compound; symmetry; case; theory; ionization energy [eV]
orthorhombic AuLaO3(1 0 0) surface; Pbcm; LaO2 termination above O, from the bulk band edges; hybrid DFT (HSE06); 6.05
tetragonal calcium titanium trioxide(0 0 1) surface; I4/mcm; CaO termination above TiO2, from the bulk band edges; hybrid DFT (HSE06); 4.96
tetragonal BeCu2Se4Si(0 0 1) surface; I-42m; half a layer of Cu termination above 2 Se, from the bulk band edges; DFT (r2SCAN); 4.40
InSb2S4F; C2/m; (001) surface, ending in SbS over S, from the bulk band edges; r2SCAN+rVV10; 5.35
tetragonal selenious anhydride(1 1 0) surface; P4_2/mbc; half a layer of O termination above Se, from the bulk band edges; hybrid DFT (HSE06); 8.40
La2Zn2O5; Pnma; (010) surface, ending in half a plane of O over Zn, from the bulk band edges; hybrid DFT (HSE06); 5.15
chalcopyrite AGS(1 0 1) surface; I-42d; S termination above Ga, from the bulk band edges; DFT (r2SCAN); 6.14
MnGa2F6; C2/c; (110) surface, ending in MnF over 2 F, from the bulk band edges; r2SCAN+U; 6.33
tetragonal Mg4SeTe3(0 0 1) surface; P-4m2; half a layer of Mg termination above Te, Mg, Te, Mg and Se, from the bulk band edges; hybrid DFT (HSE06); 6.09
monoclinic Br3CsTi(2 0 -1) surface; C2/m; half a layer of Br termination above CsBr, from the bulk band edges; r2SCAN+U+rVV10; 4.69
CH3NH3AsO2·H2O; P21; (100) surface, ending in half a plane of H over half a plane of H, C (out of CN), N (out of CN), half a plane of H, half a plane of H and O, from the bulk band edges; hybrid DFT (HSE06); 4.59
C2H10CdCl4N2; P21/c; (100) surface, ending in H over 2 H, from the bulk band edges; hybrid DFT (HSE06); 6.88
tetragonal Cl4STl6(1 0 0) surface; P4/mnc; Tl (out of TlCl2) termination above 2 Cl (out of TlCl2) and Tl, from the bulk band edges; hybrid DFT (HSE06); 4.80
orthorhombic Ge4Se3Te(1 0 0) surface; Pmn2_1; Ge2TeSe termination above Ge2Se2, from the bulk band edges; r2SCAN+rVV10; 4.57
orthorhombic Ba5SSe4(0 0 1) surface; Immm; half a layer of BaSe termination above BaSe and BaS, from the bulk band edges; r2SCAN+rVV10; 4.63
SrAu2SiTe4; I222; (010) surface, ending in AuTe2 over SrSi, from the bulk band edges; r2SCAN+rVV10; 4.75